Computed values

## TiO2 (P42/nmc)
GGA-PBE results
c11: 190.3 GPa
c12: 365.7 GPa
c13: 54.99 GPa
c33: 110.1 GPa
c44: -135.4 GPa

## tetragonal ordered RbAl0.5Ga0.5O2 (I-4m2)
GGA-PBEsol results
atomic volume: 17.2 A^3/atom

## chalcopyrite MgSiN2, (110) facet, 6.5 Å film
GGA-PBE results
EA: 2.92 eV

## orthorhombic SnAuNi2 (Cmcm), (001) facet, 6.4 Å film
vdW-DF-cx results
remark: doubtful: it includes the strain energy of another functional's geometry
surface energy: 1.58 J m-2

## D023 Al3Zr, (100) facet, 6.0 Å film
r2SCAN meta-GGA results
surface energy: 1.84 J m-2

## tetragonal TlCsClI (P4mm), (110) facet, 3.5 Å film
DFT-LDA results
ionisation energy: 5.11 eV

## FeCoNi (Imm2), (010) surface, 8.8 Å film
r2SCAN meta-GGA results
net magnetization: 1.83 μB/atom

## Cu6GaSn (P-6m2), Zn substituting for Ga, 1 in 6
r2SCAN meta-GGA results
a-axis lattice constant: 5.331 Å
cell length c: 4.252 Å
average distance from the impurity site to the 12 nearest atoms: 2.645 Å
relative change in mean atomic volume: -0.199 %

## monoclinic ordered Si0.5Ge0.5O2 (P21), (100) facet, 4.4 Å film
GGA-PBEsol results
ionisation energy: 8.27 eV

## orthorhombic SnCs2Br2I4 (Imm2), (110) facet, 19.8 Å film
PET-OMat-S (machine-learned potential) results
surface energy: 0.02 J m-2

## monoclinic ordered Sn0.4Si0.6 (C2/m), antimony replacing tin (Sb_Sn) (next to 1 Si and 3 Sn), 1 in 12
GGA-PBEsol results
near-Fermi-level density of states (DOS, window half-width ≈ 0.4 eV): 0.190 states/eV per atom

## tetragonal ordered Cd0.5Zn0.5S (P-4m2), gold replacing cadmium (Au_Cd), under -1.5% of biaxial strain in the (001) plane, 1 in 8
GGA-PBE results
a-axis lattice constant: 3.939 Å
cell length c: 5.833 Å
average distance from the impurity site to the 4 nearest atoms: 2.490 Å
relative change in mean atomic volume: -0.359 %

## trigonal ordered HfSTe0.5Se0.5 (P3m1), neutral antisite selenium on the tellurium sublattice (Se_Te) (site 1 of 2), 36-atom cell
DFT-LDA results
remark: doubtful
near-Fermi-level density of states (DOS, window half-width ≈ 0.4 eV): 0.157 states/eV per atom

## AgCsF3 perovskite (I4/mcm), oxygen replacing fluorine (O_F) (5-fold site), 16.7% O
GGA-PBE results
near-Fermi-level density of states (DOS, window half-width ≈ 0.4 eV): 0.471 states/eV per atom

## orthorhombic Al2SiO5 (Cmcm), (001) facet, 9.1 Å film
GGA-PBEsol results
EA: 2.84 eV

## alpha-MoSi2 (I4/mmm), (110) facet, 9.1 Å film
AM05 results
remark: doubtful: it includes the strain energy of another functional's geometry
surface energy: 2.43 J m-2

## cubic GaInPt (F-43m), (110) facet, 6.6 Å film
PET-OMat-S (machine-learned potential) results
surface energy: 0.70 J m-2

## orthorhombic NiFe4 (Fmmm)
GGA-PBEsol results
atomic volume: 10.8 A^3/atom

## orthorhombic MoNb (Cmmm), (010) facet, 18.2 Å film
GGA-PBEsol results
average nearest-neighbor distance: 2.727 Å
z_max − z_min of the slab's atomic positions: 15.92 Å
smallest interatomic separation: 2.655 Å

## trigonal ordered Mg0.5Zn0.5O (P3m1)
HSE06@PBE results
calculated widest band gap in the vicinity of the Fermi level: 3.439 eV
calculated electronic gap between occupied and empty levels: 3.439 eV
lab value: Mg0.5Zn0.5O (alloy): band gap = 4.5 eV (film)

## monoclinic Hg3Cd2ZnS3Te3 (Cm), (010) facet, 19.5 Å film
PET-OMat-S+D3(BJ) (machine-learned potential) results
surface energy: 0.32 J m-2

## monoclinic Ti2SiO6 (C2)
PBE+U results
remark: doubtful: it includes the strain energy of another functional's geometry
mixing energy relative to SiO2 and TiO2 in the P3221 structure: 2.087 meV/atom

## orthorhombic Hg2Cd5SeTe6 (Imm2), neutral cadmium self-interstitial (Cd_i), 28-atom cell
r2SCAN meta-GGA results
largest host-atom relaxation distance: 1.663 Å

## tetragonal Ni2LuB2C (I4/mmm), iron replacing nickel (Fe_Ni), 25% Fe
r2SCAN meta-GGA results
near-Fermi-level density of states (DOS, window half-width ≈ 0.4 eV): 0.241 states/eV per atom

## trigonal ZnCd2S2Se (P3m1), (11-20) facet, 4.1 Å film
GGA-PBE results
average nearest-neighbor distance: 2.402 Å
z_max − z_min of the slab's atomic positions: 2.791 Å
smallest interatomic separation: 2.269 Å

## triclinic ordered BaSe0.75S1.25 (P1), chlorine replacing sulfur (Cl_S) (site 4 of 5), 1 in 15
PET-OMAD-S+D3(BJ) (machine-learned potential) results
substitutional energy: -0.81 eV

## TiCdBr6, 2D form
AM05 results
heat of formation: -1.15 eV atom⁻¹

## tetragonal NbTaMgO6 (P42nm)
HSE06@PBE results
calculated band gap: 4.33 eV

## Zn2SO (Cm), (010) surface, 10.4 Å film
GGA-PBE results
remark: doubtful: it includes the strain energy of another functional's geometry
surface energy: 0.41 J m-2

## HfSeS (Cm), Sb substituting for Se (site 1 of 2), 5.56% Sb
PBE+D3(BJ) results
a-axis lattice constant: 6.347 Å
b-axis lattice constant: 10.98 Å
cell length c: 5.949 Å
average distance from the impurity site to the 3 nearest atoms: 2.867 Å
relative change in mean atomic volume: -0.289 %

## zincblende InP (F-43m), (110) facet, 14.5 Å film
r2SCAN meta-GGA results
calculated Eg^dir: 1.425 eV
lab value: InP (F-43m): band gap = 1.3 eV (p-type)

## Ca2TiMn2O8 (C2/m)
r2SCAN meta-GGA results
remark: doubtful: it includes the strain energy of another functional's geometry
heat of formation: -2.80 eV atom⁻¹